Computed values

Mg<sub>2</sub>LaYPd<sub>2</sub>Si<sub>4</sub> (space group #21)
functional: LAK
remark: doubtful: it includes the strain energy of another functional's geometry
mixing energy relative to MgLaPdSi<sub>2</sub> and MgYPdSi<sub>2</sub> in the I-4m2 structure: 10.61 meV per atom